Calculated properties

| compound | case | functional | remark | result |
|---|---|---|---|---|
| short-circuited ZrB2/wz-GaN/ZrB2 heterostructure (B-terminated electrodes, all layers (0001)-oriented) | 8 cation planes thick, AlB2-type ZrB2 strained to fit the film, abrupt single-domain model, at the interface that the polarization points toward | r2SCAN+rVV10 | not checked against measurements | areal density of contacts from the film's Ga to the electrode's B 11.4 per nm²; shortest length of contacts from the film's Ga to the electrode's B 2.19 Å; mean length of contacts from the film's Ga to the electrode's B 2.19 Å |
| O-vacancy defect in an a-In-Ga-O film composition of In:Ga = 1:2 (atomic) | S2 (180-atom structural model) | r2SCAN + transition-state theory | a learned potential made the glass; not checked against measurements; corrected for the glass's own relaxation | log10 of the defect's diffusivity in cm²/s (charge +2, at 100 °C) -20.1; log10 of the defect's diffusivity in cm²/s (charge +2, at 200 °C) -16.1; log10 of the defect's diffusivity in cm²/s (charge +2, at 300 °C) -13.5; log10 of the defect's diffusivity in cm²/s (charge +2, at 400 °C) -11.7 |
| clean InP(110) slab | C atom (bonded to 2 H, O and C) of intact adsorbed EtOH, coverage 0.68 × 10¹⁴ cm⁻² | r2SCAN ΔSCF on r2SCAN+rVV10 geometries | not checked against measurements | core-level C 1s binding-energy shift (relative to C bonded to 2 H, O and C in gaseous EtOH) -0.55 eV; initial-state part of the C 1s shift (relative to C bonded to 2 H, O and C in gaseous EtOH) 1.16 eV; final-state (screening) part of the C 1s shift (relative to C bonded to 2 H, O and C in gaseous EtOH) -1.71 eV |
| polar orthorhombic (Pca21) ZrO2 with Nd on 6.25% of the cation sites and compensating vacancies on 1.56% of the O sites | stress-free, one quasi-random Zr30Nd2O63 cell, uniform polarization reversal with oxygen crossing the cation planes, through Pbcm | HSE06 on r2SCAN+rVV10 geometries | not checked against measurements | switching barrier 154.6 meV per formula unit |